According to r2SCAN+rVV10, monoclinic SbNS2F6 (C2/m) (P = 3 GPa) has a cell volume per atom of 14.3 A^3/atom. According to LDA (VWN), hexagonal PtAg5 (P-6m2) has a theoretical Eg of 0.00 eV. According to WC, rhombohedral CaSc2SnO6 (R3) (in the unit cell of CaY2SnO6) has a theoretical Eg of 3.05 eV. At the MACE-MPA-0 (machine-learned potential) level, triclinic MgZnCdO3 (P1) shows a cell volume per atom of 13.7 A^3/atom. According to DFT (PBEsol), tetragonal TlCu4S3 (P4/mmm) has a cell volume per atom of 16.7 A^3/atom. According to DFT (LDA), cubic YAlF6 (Fm-3m) (ε_biax = +3% in the (001) plane) has a cell volume per atom of 15.9 A^3/atom. At the optB88-vdW level, tetragonal NiCu2Zn3 (P4/mmm) shows a density of states N(E) averaged over approximately EF ± 0.2 eV of 0.367 states/eV per atom. At the rVV10 level, monoclinic SnPbCdO2Cl2 (Cm) shows a compression modulus of 36 GPa. At the DFT (PBEsol) level, orthorhombic Rb2Pt3Te4 (Fmmm) shows a ΔHf of -0.56 eV per atom. According to DFT (PBEsol), cubic LaYGaAl (F-43m) has a compression modulus of 63 GPa. At the r2SCAN+D3(BJ)-ATM level, monoclinic gallium niobate (C2/m) shows a mean electronic dielectric constant ε∞ of 4.213 and a static refractive index n(0) averaged over directions of 2.053. According to DFT (r2SCAN), orthorhombic ordered Sr0.5Ca0.5NbB4 (Immm) has a density of states N(E) averaged over approximately EF ± 0.4 eV of 0.271 states/eV per atom. According to r2SCAN+SOC, In2Ga2PSbAs2 (Pm) has a cell volume per atom of 26.3 A^3/atom. According to HSE12s, rhombohedral Bi (R-3m) (+1.5% uniaxial strain along [1-100]) has a density of states N(E) averaged over approximately EF ± 0.2 eV of 0.047 states/eV per atom, a strain-induced change in total energy of 1.343 meV atom⁻¹ and a σ (uniaxial, tension positive) of 0.787 GPa. At the hybrid DFT (HSE06) level, hexagonal Ta2As (P-62m) (remark: without LO-TO splitting) shows a highest-frequency Γ mode without LO–TO splitting of 312 1/cm. According to hybrid DFT (HSE06), tetragonal La2NiP2 (I4/mmm) (ε_biax = -1.5% in the (100) plane) has a theoretical Eg of 0.00 eV. At the PET-OMAD-S (machine-learned potential) level, rhombohedral Sn4P5N3 (R3) shows a polycrystalline shear modulus in the Voigt-Reuss-Hill approximation of 44.44 GPa, a Young's modulus (Voigt–Reuss–Hill average) of 113.5 GPa, a maximum zone-centre vibrational frequency of the computational cell of 701.1 1/cm, a ΔH_mix relative to SnN2 (Pa-3) and SnP2 (Pa-3) of 61.55 meV atom⁻¹, a Poisson's ratio (Hill) of 0.277 and a polycrystalline P-wave velocity of 5.112 km/s. At the DFT (r2SCAN) level, PbGe8Si3 (P3m1) (at 1 GPa) (remark: without LO-TO splitting) shows a highest-frequency Γ mode without LO–TO splitting of 396 1/cm. According to HSEsol, orthorhombic ordered Al0.5In0.5P0.25As0.25Sb0.5 (Fmm2) (uniaxial strain ∥ [100]: +2%) has a theoretical Eg of 1.03 eV. At the PET-OMat-S+D3(BJ) (machine-learned potential) level, rhombohedral ordered Hf0.25Zr0.75Cl2 (R3m) shows a ΔHf of -1.93 eV per atom. According to DFT (LDA), tetragonal Pt2AgCu5 (P4/mmm) (remark: doubtful: it includes the strain energy of another functional's geometry) has a ΔHf of -0.06 eV per atom. At the rVV10 level, trigonal ordered Hf0.5Zr0.5STe (P-3m1) shows a theoretical Eg of 0.00 eV. According to hybrid DFT (HSE06), Ag2In3Sn (Fmm2) has a ΔHf of -0.02 eV per atom. At the DFT (PBEsol) level, tetragonal MgIrCu2 (P4/mmm) shows a theoretical Eg of 0.00 eV. At the PET-OMAD-S (machine-learned potential) level, cubic indium(III) nitride shows an average κL at 300 K of 99.30 W/(m·K) and a lattice thermal conductivity (κxx + κyy + κzz)/3 at 300 K with one isotope per element of 100.3 W/(m·K). In the lab, InN (wurtzite, P63mc) shows a thermal conductivity of 1 W/(cm K) (300 K). According to TM, rhombohedral ZrNbC2 (R3m) has a ΔHf of -0.57 eV per atom. According to DFT (LDA), orthorhombic MnWB4 (Immm) (remark: doubtful) has a cell volume per atom of 8.0 A^3/atom. At the BEEF-vdW level, orthorhombic TiRuAgPt (Pmmm) shows a cell volume per atom of 15.6 A^3/atom. According to DFT (r2SCAN), tetragonal Cs2H2S (I4/mmm) has a ΔHf of -0.75 eV per atom. At the r2SCANh level, Ca5VO6 (C2/m) (+1% uniaxial strain along [010]) (remark: not the ground state) shows a maximum local spin moment of 2.452 μ_B, a strain-induced change in total energy of 0.816 meV atom⁻¹ and a σ (uniaxial, tension positive) of 2.010 GPa. At the DFT (r2SCAN) level, Ru3As7P5 (P1) (+1% uniaxial strain along [010]) shows a distance from P to its farthest first-shell neighbor of 2.455 angstrom and an avg. transverse strain εT of -0.250 %. At the AM05 level, hexagonal LaCu2Al3 (P6/mmm) shows a density of states N(E) averaged over approximately EF ± 0.2 eV of 0.298 states/eV per atom, a polycrystalline shear modulus in the Voigt-Reuss-Hill approximation of 65.19 GPa, a Young's modulus (Voigt–Reuss–Hill average) of 160.3 GPa, a C11 of 163.7 GPa, a C12 of 57.68 GPa and a C13 of 61.76 GPa.